Simulation summary

When monoclinic AuAg<sub>3</sub>Sc (Cm) is calculated with r2SCAN, the density of states at the Fermi level is 0.33 per eV per atom.
We ran r2SCAN on hexagonal Sn<sub>3</sub>Hf<sub>5</sub>Ge (P6<sub>3</sub>/mcm) and found that its density of states at the Fermi level is 0.41 per eV per atom.
When cubic ZnFe<sub>2</sub>Ta (Fm-3m) is calculated with r2SCAN, the density of states at the Fermi level is 1.15 per eV per atom.
We ran r2SCAN on hexagonal Al<sub>3</sub>RhGd<sub>3</sub>Ge<sub>2</sub> (P-62m) and found that its density of states at the Fermi level is 0.29 per eV per atom.
When rhombohedral ZrPa<sub>3</sub>Li<sub>3</sub>Se<sub>8</sub> (R-3m) is calculated with r2SCAN, the density of states at the Fermi level is 0.49 per eV per atom.
We ran r2SCAN on tetragonal Sn<sub>4</sub>PtIr<sub>3</sub>Ba<sub>2</sub> (P-4m2) and found that its density of states at the Fermi level is 0.78 per eV per atom.
When monoclinic Re<sub>2</sub>Ce<sub>2</sub>Si<sub>2</sub>C (C2/m) is calculated with r2SCAN, the density of states at the Fermi level is 0.73 per eV per atom.
We ran r2SCAN+rVV10 on monoclinic GeIrTe<sub>4</sub> (C2/m) and found that its density of states at the Fermi level is 0.45 per eV per atom.
We ran r2SCAN on tetragonal Pt<sub>3</sub>TiY<sub>2</sub>Ge<sub>4</sub> (P-4m2) and found that its density of states at the Fermi level is 0.36 per eV per atom.
We ran r2SCAN on Ba7Pd2In2 (Cmmm) and found that its density of states at the Fermi level is 0.90 per eV per atom.
We ran r2SCAN+rVV10 on BaMgAgBi2 (I-4m2) and found that its density of states at the Fermi level is 0.39 per eV per atom.
We ran r2SCAN on rhombohedral USc<sub>3</sub>K<sub>4</sub>S<sub>8</sub> (R-3m) and found that its density of states at the Fermi level is 0.083 per eV per atom.
We ran r2SCAN on tetragonal RuCoLaB<sub>2</sub> (I-4m2) and found that its density of states at the Fermi level is 0.24 per eV per atom.
When tetragonal In<sub>2</sub>NiMg<sub>2</sub> (I4<sub>1</sub>/amd) is calculated with r2SCAN, the density of states at the Fermi level is 0.44 per eV per atom.
When orthorhombic PtRhRu (Pmmn) is calculated with r2SCAN, the density of states at the Fermi level is 1.17 per eV per atom.
When tetragonal Ni<sub>4</sub>ZrGe<sub>2</sub> (P4<sub>2</sub>/mnm) is calculated with r2SCAN, the density of states at the Fermi level is 0.74 per eV per atom.